With r²SCAN, we obtain for NpTc3C (space group Pm-3m) a ferromagnetic stabilization energy relative to the lowest competing magnetic order of 161 meV per magnetic atom.
Calculations on B2 MgSc with r²SCAN (remark: the magnetic order is undecided) yield a ferromagnetic stabilization energy relative to the lowest competing magnetic order of -2 meV per magnetic atom.
Calculations on CsCl-type RuTa with r²SCAN (remark: the magnetic order is undecided) yield a ferromagnetic stabilization energy relative to the lowest competing magnetic order of 4 meV per magnetic atom.